First-principles data

formula, symmetry, case, theory, remark, M_tot per cell [μB], maximum local spin moment [μB]
Tl3BO3, "P63/m, No. 176", "zinc substituting for boron, 1/4 substitution", DFT-r2SCAN, "doubtful: the moment doesn't fit the electron count, so bands are partly filled on this k-mesh", 0.555, 0.038